Simulation summary

At the DFT (PBEsol) level, the band of the O-H stretch of weakly hydrogen-bonded OH bonded to Si (the lower in wavenumber of 2 such; 2 modes per cell) at the reacting site before the step O-SiMe3* + Si2Cl6 → O-Si(SiCl3)Cl2* + SiMe3Cl (earlier: SiMe3(NMe2) binds at O-H and loses NMe2 as HNMe2; SiCl3 = trichlorosilyl) on OH-terminated α-cristobalite SiO2(101) with 4.9 single Si-OH groups per nm² (1.6 nm² surface cell) shows a mean length of the stretching bonds of 0.984 Å.

At the DFT (PBEsol) level, the band of the antisymmetric N-C stretch of CH3 bonded to N (2 modes per cell) at the reacting site after the step N-H* + Hf(NMe2)4 → N-Hf(NMe2)3* + HNMe2 on β-Si3N4(0001) with 6.0 NH2/nm² and 6.0 NH/nm² (1.5 nm² surface cell) (remark: the product may have lower forms) shows a mean length of the stretching bonds of 1.443 Å.

At the r2SCAN+rVV10 level, the band of the O-H stretch of hydrogen-bonded OH bonded to Ga and In (the higher in wavenumber of 2 such; one mode per cell) at the reacting site after the step O-H* + O-WF5* → (O)2WF4* + HF (earlier: WF6 binds at O-H and loses F as HF) on OH-terminated amorphous InGaZnO4 (6.9 OH nm⁻²) (1.2 nm² surface cell) (remark: one small patch, and a learned potential made the glass; the product may have lower forms) shows a mean length of the stretching bonds of 0.975 Å, a Cartesian force constant between the bond's two atoms (along the bond) of 44.2 eV/Å² and a hydrogen-bond length from H to F of 1.90 Å.